Simulation summary

F interstitial at the vacancy-type Frank partial in Si [Fd-3m] (Burgers vector 1/3⟨111⟩, line along ⟨110⟩, fault plane (111), core structure: 5/7 ring, with every atom fourfold, one defect per 15.4 Å of line) was studied in r2SCAN, where its distance between fluorine and its closest atom in the bulk, charge +1 equals 1.75 angstrom and its q_Löwdin(F), bulk, defect charge +1 equals -0.41 e. F interstitial at the Si-core 30° Shockley partial dislocation in SiC [F-43m] (Burgers vector 1/6⟨112⟩, line along ⟨110⟩, glide plane (111), core structure: glide set, with its core atoms paired along the line, one defect per 12.3 Å of line) was studied in r2SCAN, where its distance between F and its closest neighboring atom at the core, charge +1 equals 1.67 angstrom, its Löwdin charge on F at the dislocation core in charge state +1 equals -0.41 e, its distance from the dislocation core center to the most stable site, q = +1 equals 0.4 angstrom and its percentage excess in Voronoi volume, in the pristine core, at its preferred site in charge state +1 equals 5.6 %.